Computed values

bare Pt(111) following bromine adsorption, 5.0 × 10¹⁴ cm⁻² Br added, 0.80 nm² cell by r²SCAN+rVV10 (remark: from a provisional projection; r2SCAN+rVV10's magnetism here may be an artefact) → avg. ICOHP (Pt–Pt back bonds, intact), before modification, surface Pt binding 1 added Br -1.08 eV, average back-bond ICOHP to Pt after surface modification (unbroken bonds, surface Pt with 1 added Br) -1.02 eV